Simulation summary

| crystal | functional | total energy with respect to the P21/c structure [meV/atom] |
|---|---|---|
| fluorite HfO2 | PBE | 89.81 |